Computed values

crystal & symmetry & system & theory & total energy per atom referenced to zero strain [meV/atom] & applied uniaxial stress (σ > 0 for tension) [GPa] \\
\hline
InIrZrMg & F$\bar{4}$3m & +3% uniaxial strain along [110] & LDA & 6.776 & 4.301 \\